Computed values

## Ta at the fcc Ir Σ5 (310)[001] symmetric tilt GB, 1 solute atom per 0.94 nm²
PBEsol results
remark: the same calculation in r2SCAN missed its lab check
impurity segregation energy from substitutional solution in bulk iridium, energetically most favourable site (negative if bound): -0.33 eV